CrFe2Al in F-43m / SCAN / volume 12.3 Å³/atom
La2SnN2Se2 in I4/mmm / r2SCAN / volume 20.0 Å³/atom
Ru2V3 in P4/mmm, +1% biaxial strain in the (110) plane / PBEsol / volume 13.2 Å³/atom
TiSn3SSe7 in P3m1, at 2 GPa / rVV10 / volume 24.3 Å³/atom